formula & space group & case & functional & result \\
\hline
hexagonal AlAs$_{3}$Sc$_{2}$ & #187 & - & DFT-PBEsol & mean atomic volume 20 Å³/atom \\
CuAu-I ordered InGaAs2 & P-4m2 & +3% uniaxial strain along [110], other dimensions held & PBE+D3(BJ) & softest optical mode frequency at q = 0 (negative if unstable) 60.37 1/cm \\